Calculated properties

Formula & Symmetry & Theory & Incompressibility [GPa] \\
\hline
CaLa2HfO6 & R3 & r²SCAN & 115 \\